| formula | symmetry | theory | result |
|---|---|---|---|
| orthorhombic Al1 Ir2 Mg2 Ni1 Zr3 | Amm2 | r²SCAN | mean Bader basin volume (Mg) 6.1 Å³; mean Bader basin volume (Zr) 15.1 Å³; mean Bader basin volume (Ni) 29.7 Å³; mean Bader basin volume (Ir) 31.2 Å³; mean Bader basin volume (Al) 9.5 Å³ |
| monoclinic Ni1 O4 Te1 | P2/m | r2SCAN+U+rVV10 | mean Bader basin volume (Ni) 9.2 Å³; mean Bader basin volume (Te) 9.2 Å³; mean Bader basin volume (O) 13.2 Å³ |
| Hf2Mn4Ga3C3 | C2/c | r²SCAN | mean Bader basin volume (Hf) 13.2 Å³; mean Bader basin volume (Mn) 10.2 Å³; mean Bader basin volume (Ga) 17.0 Å³; mean Bader basin volume (C) 10.7 Å³ |
| orthorhombic Ag1 In2 Y2 | Amm2 | r²SCAN | mean Bader basin volume (Y) 18.0 Å³; mean Bader basin volume (Ag) 25.8 Å³; mean Bader basin volume (In) 30.8 Å³ |
| tetragonal Hf1 Rh9 Sc2 | P4/mmm | r²SCAN | mean Bader basin volume (Sc) 9.2 Å³; mean Bader basin volume (Hf) 11.5 Å³; mean Bader basin volume (Rh) 16.5 Å³ |
| monoclinic Mn3 Ti1 | C2/m | r²SCAN | mean Bader basin volume (Ti) 11.8 Å³; mean Bader basin volume (Mn) 15.1 Å³ |
| SmIrSb | Pnma | r²SCAN | mean Bader basin volume (Sm) 18.2 Å³; mean Bader basin volume (Ir) 25.3 Å³; mean Bader basin volume (Sb) 22.3 Å³ |
| tetragonal Cs2 O13 V5 | I4mm | r2SCAN+U | mean Bader basin volume (Cs) 34.8 Å³; mean Bader basin volume (V) 7.9 Å³; mean Bader basin volume (O) 17.9 Å³ |
| cubic In5 Pd1 S8 | F4̄3m | r²SCAN | mean Bader basin volume (Pd) 22.2 Å³; mean Bader basin volume (In) 16.1 Å³; mean Bader basin volume (S) 26.5 Å³ |
| monoclinic copper(I) hexafluoroarsenate (CuAsF₆) | C2/m | r²SCAN | mean Bader basin volume (Cu) 11.2 Å³; mean Bader basin volume (As) 5.6 Å³; mean Bader basin volume (F) 14.6 Å³ |
| Mn2Fe | Cmcm | r²SCAN | mean Bader basin volume (Mn) 13.6 Å³; mean Bader basin volume (Fe) 13.5 Å³ |
| triclinic C₁₁H₁₅N₃O₇ | P1̄ | r2SCAN+rVV10 | mean Bader basin volume (C) 8.5 Å³; mean Bader basin volume (H) 5.5 Å³; mean Bader basin volume (O) 17.0 Å³; mean Bader basin volume (N) 8.1 Å³ |
| monoclinic Am1 Br2 F1 | Cm | r2SCAN+rVV10 | mean Bader basin volume (Am) 18.5 Å³; mean Bader basin volume (Br) 35.5 Å³; mean Bader basin volume (F) 11.1 Å³ |
| tetragonal La1 Mg4 Sc5 | P4/mmm | r²SCAN | mean Bader basin volume (La) 34.2 Å³; mean Bader basin volume (Sc) 20.2 Å³; mean Bader basin volume (Mg) 28.3 Å³ |
| monoclinic Ag1 Cu1 F4 | P2₁/c | r2SCAN+U | mean Bader basin volume (Ag) 15.9 Å³; mean Bader basin volume (Cu) 9.1 Å³; mean Bader basin volume (F) 13.6 Å³ |
| Sr3CeS7 | Imm2 | r2SCAN+rVV10 | mean Bader basin volume (Sr) 18.7 Å³; mean Bader basin volume (Ce) 17.6 Å³; mean Bader basin volume (S) 28.7 Å³ |